At the DFT-HSE06 level, AuCuGaAl (Cmme, No. 67) (constrained to the IrCuGaAl lattice) shows a density of states within about 0.2 eV of the Fermi level of 0.287 states/eV per atom.

According to HISS, NbVMo4 (Cmmm) has a volume of 15 Å³ per atom.